Computed values

Formula  Case  Method  Remark  d_min(Mo–Mo) [Å]  Longest Mo-Mo bond distance [Å]  Molybdenum–iodine bond distance to the adsorbate [Å]
clean Mo(110) surface  surface Mo atom (bonded to 10 Mo, and to I of the adsorbate; level with the adsorbate-free surface's top heavy atom; one of 2 alike) beside intact adsorbed HI, coverage 0.89 × 10¹⁴ cm⁻²  r2SCAN+rVV10  at best metastable, as a reacted form is lower  2.68  3.16  2.84